Crystal, Space group, Method, DOS near E_F (about ±0.2 eV) [states/eV per atom]
hexagonal Hf₆RuSeTe, P6̄, PBEsol, 0.586